Calculated properties

Task: estimate the MACE-MPA-0 (machine-learned potential) result for monoclinic Zn2SO (Pm).
Answer: energy of formation -1.13 eV per atom